* CoNiCu2(11-20) slab (#166), 6.2 Å thick layer: DFT-r2SCAN density of states within about 0.2 eV of the Fermi level 0.737 states/eV per atom, spin polarisation near the Fermi level -60.59 %, largest spin moment on one atom 2.056 μB
* Ag2SiTe3(010) slab (#14), 7.3 Å thick layer: DFT-HSE06 calculated band gap 0.9 eV
* Y2Sc5InN8 (#160), V_Y^× defect (site 2 of 2), supercell of 48 atoms: SOGGA (remark: doubtful: the moment doesn't fit the electron count, so bands are partly filled on this k-mesh) net spin moment of the cell 1.327 μB, largest spin moment on one atom 0.176 μB
* LaRh2B2N(100) slab (#139), 3.9 Å thick layer: DFT-PBEsol work function 4.1 eV
* CdI2-type ZrTe2, Pd_Zr defect, 1 of 9 replaced: r2SCAN+SOC (remark: doubtful: it includes the strain energy of another functional's geometry) substitution energy 3.1 eV
* Pb8S5Se3 (#6), Cl_S defect (site 2 of 5), 1 of 10 replaced: DFT-HSE06 (remark: doubtful: it includes the strain energy of another functional's geometry) substitution energy 0.0 eV
* CaCu2Al (#166), Cu_i^× defect, 32-atom cell, chemical potentials of the pure elements: DFT-HSE06 (remark: doubtful: it includes the strain energy of another functional's geometry) formation energy 0.7 eV
* Ag3Cu4 (#146), V_Cu^× defect (site 2 of 2), supercell of 28 atoms: DFT-r2SCAN density of states within about 0.4 eV of the Fermi level 0.277 states/eV per atom
* CaMgAu4In2 (#166): PET-OMat-S (machine-learned potential) elastic constant C44 14.88 GPa, Poisson's ratio (Hill average) 0.377, longitudinal speed of sound in a polycrystal 2.771 km/s, transverse speed of sound in a polycrystal 1.231 km/s, elastic Debye temperature 150.4 K
* VW8 (#139): PET-OMat-S (machine-learned potential) (remark: without LO-TO splitting) highest zone-center phonon 280 cm-1
* ZnHgSeTe (#5): Stillinger-Weber (force field) transverse speed of sound in a polycrystal 1.748 km/s, elastic Debye temperature 192.1 K
* NaMg2AlSe4 (I-42m), (100) surface, 15.7 Å film: SOGGA (remark: doubtful: it includes the strain energy of another functional's geometry) surface energy 0.6 J/m2
* Ba4Ag2Ga (R-3m), neutral Ba vacancy (5-fold site), 28-atom cell: DFT-PBEsol density of states within about 0.4 eV of the Fermi level 0.846 states/eV per atom
* AuAg3 (#139), In_Au defect, 1 of 8 replaced: DFT-r2SCAN density of states within about 0.4 eV of the Fermi level 0.257 states/eV per atom
* Nb3C2 (R-3c): PET-OMat-S (machine-learned potential) elastic constant C44 135.9 GPa, Poisson's ratio (Hill average) 0.278, longitudinal speed of sound in a polycrystal 7.351 km/s, transverse speed of sound in a polycrystal 4.077 km/s, elastic Debye temperature 572.1 K
* hexagonal close-packed Ru, V_Ru^× defect, supercell of 36 atoms: DFT-r2SCAN density of states within about 0.4 eV of the Fermi level 0.825 states/eV per atom
* AgSnBi (R-3m), neutral Ag interstitial, 24-atom cell: r2SCAN+SOC density of states within about 0.4 eV of the Fermi level 0.312 states/eV per atom
* Rb2Ag2ZrSe2Te2 (#5), Cs_Rb defect, 1 of 8 replaced: DD-r2SCANH calculated widest gap near the Fermi level 3.098 eV, calculated gap between filled and empty levels 3.098 eV
* VZnPt7 (#44): DFT-PBEsol volume 15 Å³/atom
* La3FeC3 (Cmcm), (001) surface, 10.9 Å film: HSE12s calculated band gap 0.0 eV
* TiAl(010) slab (#51), 5.8 Å thick layer: r2SCAN+D3(BJ)-ATM surface energy 1.9 J/m2
* Y6SiAs2Se3 (#12), Se_As^× defect, supercell of 36 atoms: DFT-r2SCAN density of states within about 0.4 eV of the Fermi level 0.291 states/eV per atom
* Ti6NO (R-3), neutral N vacancy, 32-atom cell, from the pure elements: DFT-r2SCAN formation energy 4.3 eV
* TaRuCo (P63/mmc): DFT-r2SCAN bulk modulus 279 GPa
* Ga2Al2BAs5(11-20) slab (#160), 3.9 Å thick layer: DFT-PBEsol surface energy 0.5 J/m2
* MgHgZn2S4 (#121), P_S defect, 1 of 16 replaced: optB88-vdW (remark: doubtful: it includes the strain energy of another functional's geometry) substitution energy 2.6 eV
* Fe4CoNi3 (#139), Ag_Ni defect (next to 2 Co, 8 Fe and 2 Ni), 1 of 12 replaced: DFT-r2SCAN density of states within about 0.4 eV of the Fermi level 0.738 states/eV per atom, spin polarisation near the Fermi level -63.20 %, net spin moment of the cell 60.06 μB, largest spin moment on one atom 3.020 μB
* NbPd5Al (#123), Al_i^× defect, supercell of 28 atoms: DFT-PBEsol density of states within about 0.4 eV of the Fermi level 0.619 states/eV per atom
* La4AuAg2Ga (#166): DFT-r2SCAN density of states within about 0.2 eV of the Fermi level 0.814 states/eV per atom
* MgSc2Pd3(101) slab (#123), 9.3 Å thick layer: optB88-vdW work function 3.7 eV
* GaAl3As2SbP (#6): DFT-r2SCAN transverse speed of sound in a polycrystal 3.307 km/s, elastic Debye temperature 380.6 K
* CaMg3Zn (P21/m): OFR2 (remark: doubtful: it includes the strain energy of another functional's geometry) formation energy -0.1 eV/atom